Calculated properties

Q: What does r2SCAN+U give for monoclinic SrVP<sub>2</sub>O<sub>8</sub> (C2/m, #12)?
A: The d<sub>NN</sub>(P–O) is 1.51 Å, the d<sub>NN</sub>(V–O) is 1.83 Å and the d<sub>NN</sub>(Sr–O) is 2.59 Å.

Task: estimate the DFT (r2SCAN) result for trigonal PdBiTeO<sub>6</sub> (P-31c, #163).
Answer: d<sub>NN</sub>(Te–O) 1.94 Å, d<sub>NN</sub>(Pd–O) 2.09 Å and d<sub>NN</sub>(Bi–O) 2.37 Å

Task: estimate the DFT (r2SCAN) result for Ag3(SO4)F (P-43m).
Answer: d<sub>NN</sub>(S–O) 1.49 Å, d<sub>NN</sub>(Ag–O) 2.47 Å and d<sub>NN</sub>(Ag–F) 2.50 Å

Task: estimate the DFT (r2SCAN) result for SrNbO3 (Pnma).
Answer: d<sub>NN</sub>(Nb–O) 2.03 Å and d<sub>NN</sub>(Sr–O) 2.65 Å

Task: estimate the DFT (r2SCAN) result for tetragonal Bi<sub>2</sub>GdO<sub>4</sub>Br (P4/mmm, #123).
Answer: d<sub>NN</sub>(Bi–O) 2.24 Å, d<sub>NN</sub>(Gd–O) 2.41 Å and d<sub>NN</sub>(Bi–Br) 3.49 Å

Q: What does DFT (r2SCAN) give for monoclinic SrLiBO<sub>3</sub> (P2<sub>1</sub>/c, #14)?
A: The d<sub>NN</sub>(B–O) is 1.37 Å, the d<sub>NN</sub>(Li–O) is 1.95 Å and the d<sub>NN</sub>(Sr–O) is 2.51 Å.

Task: estimate the r2SCAN+rVV10 result for orthorhombic LuK<sub>3</sub>Sb<sub>2</sub> (Ibam, #72).
Answer: d<sub>NN</sub>(Lu–Sb) 2.97 Å and d<sub>NN</sub>(K–Sb) 3.50 Å

Task: estimate the r2SCAN+rVV10 result for monoclinic AuBiO<sub>2</sub> (P2<sub>1</sub>/m, #11).
Answer: d<sub>NN</sub>(Au–O) 2.02 Å and d<sub>NN</sub>(Bi–O) 2.19 Å

Q: What does DFT (r2SCAN) give for orthorhombic LiCl·H<sub>2</sub>O (Cmcm, #63)?
A: The d<sub>NN</sub>(O–H) is 0.98 Å, the d<sub>NN</sub>(Li–O) is 2.00 Å and the d<sub>NN</sub>(H–Cl) is 2.21 Å.

Task: estimate the DFT (r2SCAN) result for monoclinic Mo<sub>2</sub>CrS<sub>4</sub> (C2/c, #15).
Answer: d<sub>NN</sub>(Mo–S) 2.35 Å and d<sub>NN</sub>(Cr–S) 2.39 Å

Q: What does DFT (r2SCAN) give for C40 TaSi2 (P6222)?
A: The Si–Si nearest-neighbor distance is 2.55 Å and the d<sub>NN</sub>(Ta–Si) is 2.60 Å.

Q: What does r2SCAN+rVV10 give for orthorhombic SnO (tin monoxide) (Pmn2<sub>1</sub>, #31)?
A: The d<sub>NN</sub>(Sn–O) is 2.12 Å.